Computed values

Q: What does PET-MAD-S 1.6 (machine-learned potential) give for La5TlSe3S (Cm)?
A: The E_form is -1.93 eV atom⁻¹.

Q: What does GGA-PBEsol give for Hf2TiVO8 (Pmmm)?
A: The DOS within ~0.4 eV of EF is 0.233 states/eV per atom, the DOS spin polarization near EF is 96.49 % and the highest spin moment of any atom is 0.882 μ_B.

Task: estimate the MACE-MPA-0 (machine-learned potential) result for the (100) face of LaBiO3 (Pnma) (12.9 Å film).
Answer: specific surface energy 0.62 J/m2

Task: estimate the rVV10 result for a tin dopant on a selenium site in 2H-tantalum diselenide (1 in 16).
Answer: substitutional energy 2.04 eV

Task: estimate the HISS result for a sulfur dopant on an iodine site in a sheet of ordered AuBr0.5I0.5 (1 in 9).
Answer: calculated max. energy gap near EF 2.096 eV, M_tot per cell 1 μ_B and highest spin moment of any atom 0.541 μ_B

Q: What does DFT-LDA give for TaCu3Zn2 (P4/mmm)?
A: The DOS within ~0.4 eV of EF is 0.418 states/eV per atom.

Task: estimate the r²SCAN result for the (110) face of Ti4Ag3 (I4/mmm) (4.1 Å film).
Answer: specific surface energy 1.75 J/m2

Task: estimate the MS-PBEl result for ZrRu2SiGe (I4mm).
Answer: volume per atom 16.0 Å³ per atom

Task: estimate the HISS result for MgLaCu2Al (I-4m2).
Answer: DOS within ~0.4 eV of EF 0.608 states/eV per atom

Q: What does DFT-LDA give for the neutral tellurium self-interstitial in ordered ZnSe0.6Te0.4 (R3m) (40-atom cell, from the pure elements) (remark: doubtful: it includes the strain energy of another functional's geometry)?
A: The ΔEf is 2.39 eV.

Task: estimate the HSE result for the (100) face of Ba2O (P4/nmm) (10.1 Å film) (remark: doubtful: it includes the strain energy of another functional's geometry).
Answer: specific surface energy 0.24 J/m2

Task: estimate the DFT-LDA result for Li3NbO4 (I-43m).
Answer: calculated max. energy gap near EF 4.050 eV and calculated energy gap between occupied and unoccupied states 4.050 eV

Q: What does PET-OMat-S (machine-learned potential) give for Sn3HgMg4S6Te2 (I4mm)?
A: The volume per atom is 25.2 Å³ per atom.

Task: estimate the optPBE-vdW result for Ni substituting for Pd (next to 2 Pd, 6 Ru and 4 Ta) in Ta2Ru3Pd3 (Pmmm) (1 in 12).
Answer: substitutional energy 0.09 eV

Task: estimate the r²SCAN result for a neutral bromine vacancy (2-fold site) in potassium tribromide (R-3m) (32-atom cell, Br-rich).
Answer: ΔEf 1.42 eV

Task: estimate the r²SCAN result for ordered La4AlSbSe1.5S0.5 (C2/m).
Answer: E_form -1.55 eV atom⁻¹

Task: estimate the TASK result for ordered Mg0.375Cd0.625S (R3m).
Answer: calculated max. energy gap near EF 3.226 eV and calculated energy gap between occupied and unoccupied states 3.226 eV

Q: What does HSE06+D3(BJ) give for Bi substituting for Sn in TiSn2PtS8 (P-3m1) (1 in 6) (remark: doubtful: it includes the strain energy of another functional's geometry)?
A: The substitutional energy is 1.96 eV.

Q: What does r²SCAN give for the (100) face of Y2Pt6Si (C2/m) (9.3 Å film)?
A: The specific surface energy is 1.69 J/m2.

Q: What does HSE give for the (101) face of NbAu2Zn3 (P4/mmm) (8.3 Å film)?
A: The WF is 4.66 eV.

Q: What does SevenNet-0 (machine-learned potential) give for the (100) face of Cs2PtF4Cl2 (I4/mmm) (3.5 Å film)?
A: The specific surface energy is 0.17 J/m2.

Task: estimate the GGA-PBEsol result for Tl substituting for Ga in CaRh2GaSi (P4/nmm) (1 in 6) (remark: doubtful: it relaxed to a cell whose proportions differ from the given one's by over 8%).
Answer: substitutional energy 1.43 eV

Q: What does GGA-PBEsol give for TiNi4P2 (P42/mnm)?
A: The DOS within ~0.4 eV of EF is 0.756 states/eV per atom, the arithmetic mean of the Voigt and Reuss shear moduli is 82.20 GPa, the Young's modulus E in the Hill approximation is 218.9 GPa, the elastic stiffness constant C11 is 305.8 GPa, the elastic stiffness constant C12 is 157.8 GPa and the elastic stiffness constant C13 is 179.2 GPa.

Task: estimate the WC result for BeZnSiGeAs4 (I-4).
Answer: E_form -0.16 eV atom⁻¹

Task: estimate the r²SCAN result for a neutral K vacancy in K3TeH (Pm-3m) (40-atom cell).
Answer: M_tot per cell 1 μ_B and highest spin moment of any atom 0.111 μ_B

Task: estimate the AM05 result for the (110) face of Sr2Ca (I4/mmm) (11.6 Å film).
Answer: WF 0.98 eV

Q: What does r2SCAN+rVV10 give for the (100) face of Pb3SnSe4 (I4/mmm) (15.2 Å film) (remark: doubtful)?
A: The specific surface energy is 0.31 J/m2.

Task: estimate the r²SCAN result for KIrSe2 (R-3m) (remark: doubtful).
Answer: conduction-band effective mass 0.34 m0

Task: estimate the rVV10 result for a bromine dopant on a sulfur site (site 6 of 7) in ordered WS1.75Te0.25 (Pm) (1 in 28).
Answer: substitutional energy 1.88 eV

Q: What does r²SCAN give for the neutral ruthenium self-interstitial in SrCoRuGe2 (I-4m2) (25-atom cell, from the pure elements)?
A: The ΔEf is 2.22 eV.

Task: estimate the GGA-PBEsol result for TiCo2Al5 (I4/mmm).
Answer: volume per atom 13.5 Å³ per atom

Q: What does HSEsol give for the (100) face of Ta3Nb2Fe (Cmmm) (9.0 Å film)?
A: The calculated band gap is 0.00 eV.